Formula & Symmetry & System & Theory & Remark & Result & experiment \\
\hline
cubic Cs₃SO₄H & P4̄3m & - & DFT-PBEsol & - & orientationally averaged effective hole mass (harmonic average) 0.502 m_e & - \\
monoclinic Na₂YLaTe₄ & P2/m & - & DFT-HSE06 & doubtful & electron effective mass 0.44 m_e & - \\
rhombohedral Li₃PtPd₈ & R3̄m & - & DFT-PBEsol & - & C33 254.0 GPa; C44 25.63 GPa; Poisson's ratio (Voigt–Reuss–Hill average) 0.346; aggregate compressional wave velocity VP 4.512 km s⁻¹; isotropic aggregate VS 2.190 km s⁻¹; elastic-constant Debye temperature TD 287.9 K & - \\
cubic TiIrCuIn & F4̄3m & - & DFT-r2SCAN & - & volume per atom 15.5 Å³ per atom & - \\
dolomite CaMgC2O6 & R-3 & - & r2SCAN+D3(BJ) & - & static dielectric constant 7.4 & static permittivity 8 (dolomite) \\
triclinic C₄₆H₂₆Br₆N₈O₁₂ & P1̄ & at a pressure of 3 GPa & SevenNet-l3i5+D3(BJ) (machine-learned potential) & - & volume per atom 9.6 Å³ per atom & - \\
monoclinic CaNbVO₆ & Cm & shear strain of +3% between the [010] and [100] directions & Hartree-Fock & - & computed lowest direct bandgap 12.54 eV & - \\
tetragonal V₅RuGe₂ & P4̄m2 & under uniaxial strain of -2.4% in the [100] direction, other dimensions fixed & HSE03 & - & DOS near EF (about ±0.2 eV) 0.408 states/eV per atom; E(ε) − E(0) 10.15 meV/atom; uniaxial stress (tension positive) -10.82 GPa & - \\